Calculated properties

BaCo2(AsO4)2 in R-3, at 300 K
functional: r²SCAN+U
3rd-order/2nd-order force ratio in percent for thermal displacements with classical statistics: 16
percentage contribution of four-phonon processes to the scattering of heat-carrying phonons: 9
percentage contribution of tunneling to thermal conductivity: 10

clinopyroxene CaMnGe2O6, at 600 K
functional: r²SCAN+U
3rd-order/2nd-order force ratio in percent for thermal displacements with classical statistics: 23
percentage contribution of four-phonon processes to the scattering of heat-carrying phonons: 17
percentage contribution of tunneling to thermal conductivity: 28

La2HfO5 in No. 63, at 600 K
functional: DFT-r2SCAN
3rd-order/2nd-order force ratio in percent for thermal displacements with classical statistics: 21
percentage contribution of four-phonon processes to the scattering of heat-carrying phonons: 13
percentage contribution of tunneling to thermal conductivity: 18

MnPtGeO6 in No. 163, at 300 K
functional: r²SCAN+U
3rd-order/2nd-order force ratio in percent for thermal displacements with classical statistics: 12
percentage contribution of four-phonon processes to the scattering of heat-carrying phonons: 2
percentage contribution of tunneling to thermal conductivity: 3

LiFeCr4O8 in F-43m, at 600 K
functional: r²SCAN+U
3rd-order/2nd-order force ratio in percent for thermal displacements with classical statistics: 21
percentage contribution of four-phonon processes to the scattering of heat-carrying phonons: 9
percentage contribution of tunneling to thermal conductivity: 3

Sr6GaRu2O12 in No. 12, at 600 K
functional: DFT-r2SCAN
3rd-order/2nd-order force ratio in percent for thermal displacements with classical statistics: 23
percentage contribution of four-phonon processes to the scattering of heat-carrying phonons: 19

Ti3Ni4Sb4 in No. 121, at 600 K
functional: DFT-r2SCAN
3rd-order/2nd-order force ratio in percent for thermal displacements with classical statistics: 20
percentage contribution of four-phonon processes to the scattering of heat-carrying phonons: 4
percentage contribution of tunneling to thermal conductivity: 3

Nb2NiSe2S4 in No. 12, at 300 K
functional: r²SCAN+rVV10
3rd-order/2nd-order force ratio in percent for thermal displacements with classical statistics: 15
percentage contribution of four-phonon processes to the scattering of heat-carrying phonons: 5
percentage contribution of tunneling to thermal conductivity: 1